Computed values

compound & symmetry & system & functional & remark & highest Γ-point phonon frequency [cm-1] \\
\hline
Ba2CaPbSe4 & P2/m & - & PET-OMat-S (machine-learned potential) & without LO-TO splitting & 172 \\
Y4RuCo & #97 & lattice fixed to that of Sc4RuCo & HSE06 & without LO-TO splitting & 247 \\
YAuSi & #186 & - & MACE-MPA-0 (machine-learned potential) & without LO-TO splitting & 274 \\
L11 PtCu & #166 & +3% biaxial strain parallel to (11-20) & MEAM (force field) & without LO-TO splitting & 142 \\
Nb2Mo2CN3 & #156 & - & PET-MAD-S 1.6 (machine-learned potential) & without LO-TO splitting & 649 \\
Ba2Al7Sn & #115 & - & PBEsol & without LO-TO splitting & 347 \\
KNaAg2Se2 & P-3m1 & - & PET-MAD-S 1.6 (machine-learned potential) & without LO-TO splitting & 172 \\
CaZrCo2 & P4/mmm & on the lattice of CaZrIr2 & HSE06 & doubtful; without LO-TO splitting & 210 \\
Ag2CdVTe4 & #121 & - & PBEsol & without LO-TO splitting & 275 \\
SrCu2GeP & I4mm & - & PBEsol & without LO-TO splitting & 291 \\
Ca3BAsO3 & P63/mmc & - & MACE-MPA-0+D3(BJ) (machine-learned potential) & without LO-TO splitting & 1276 \\
CoFe8 & #139 & - & PBEsol & without LO-TO splitting & 314 \\